Computed values

[ωB97X-D3(BJ)] gaseous TaHCl2⁺, doublet, cation of: dichlorohydridotantalum: ZPE = 0.245 eV